First-principles data

1. Al2NP in R3m, rhombohedral, P_Al^{×} (4-fold site), 28-atom cell: PBEsol+D3(BJ) cell spin magnetic moment 0.000 Bohr magnetons, largest atomic spin magnetic moment 0.000 Bohr magnetons
2. (11-20) Al3P2As surface in P3m1, trigonal, 9.8 Å film: HSE06 hybrid DFT VBM depth below vacuum 6.05 eV
3. FeCo4 in C2/m, monoclinic: EAM (force field) bulk modulus B_0 166 GPa
4. SO6I2 in C2/c, monoclinic, nanosheet, 2 layers: HSE06@PBE electron affinity χ 4.97 eV
5. (11-20) CdZnO2 surface in R3m, rhombohedral, 5.0 Å film: DFT-LDA VBM depth below vacuum 5.95 eV
6. CdGeN2 in P3m1, trigonal: DFT (PBEsol) (remark: without LO-TO splitting) highest optical phonon frequency at Γ 822 cm⁻¹
7. Cu4SnN4 in P-43m, cubic, C_N, 1 in 16: DFT-LDA (remark: doubtful: it includes the strain energy of another functional's geometry) substitution energy E_sub 1.86 eV
8. Sc2Ge2S5 in P-3m1, trigonal: PET-OMat-S (machine-learned potential) (remark: doubtful: it includes the strain energy of another functional's geometry) E_f -1.10 eV atom⁻¹
9. TiNb3C2N2 in P-6m2, hexagonal: PET-OMat-S (machine-learned potential) G_VRH 115.5 GPa, polycrystalline Young's modulus (Hill) 303.5 GPa, c11 486.1 GPa, c12 167.9 GPa, c13 156.0 GPa, c33 508.4 GPa
10. ε-GaTe, nanosheet, 3 layers: DFT-LDA cleavage energy 0.19 J/m²
11. Si4C3Ge in Cm, monoclinic: DFT (PBE) E_f 0.20 eV atom⁻¹
12. CaHfNi10 in P6/mmm, hexagonal, Cd_Ni (site 1 of 3), 3.33% Cd: DFT (PBEsol) (remark: doubtful) cell spin magnetic moment 6.291 Bohr magnetons